Simulation summary

Q: What does HSE06 give for Ni2CoF6 (P42/mnm)?
A: The calculated smallest valence-to-conduction band separation at the same k-point is 5.19 eV.

Q: What does r2SCAN+rVV10 give for lanthanum diiodide (F-43m, no. 216)?
A: The ρ_calc is 5.29 g cm⁻³, the energy of cohesion is 3.98 eV atom⁻¹ and the density of states at the Fermi level is 0.374 per eV per atom.